| crystal | system | method | result |
|---|---|---|---|
| antipolar Pbca phase of HfO$_{2}$ | film constrained in plane to the (011) net of the polar phase, biaxially strained by +2%, in its own energetically favored orientation | r2SCAN+rVV10 | V per cation 33.74 Å3; mean in-plane stress (tensile positive) 9.4 GPa |
| (Mg, Si)-codoped w-AlN with Mg on 4.17% and Si on 4.17% of cation sites | zero stress, one Al$_{44}$Mg$_{2}$Si$_{2}$N$_{48}$ SQS supercell, coherent switching path through the planar layered-hexagonal structure | r2SCAN+rVV10 | transition-state cell volume normalised by the number of cation sites 19.62 Å3; c/a ratio at the saddle point 1.302; calculated bandgap (at the transition state) 3.75 eV |
| polar orthorhombic (Pca21) ZrO2 | (111) film at -1% biaxial strain, uniform polarization reversal with oxygen crossing the cation planes, through Pbcm | r2SCAN+rVV10 | transition-state cell volume normalised by the number of cation sites 32.90 Å3; calculated bandgap (at the transition state) 4.52 eV |
| indium-doped wurtzite Al$_{0.75}$Sc$_{0.25}$N (8.33% of cation sites) | no applied stress, one SQS realization with cell contents Al$_{32}$Sc$_{12}$In$_{4}$N$_{48}$ | r2SCAN+rVV10 | V per cation 23.22 Å3; c/a ratio 1.562; average internal parameter u 0.3890 |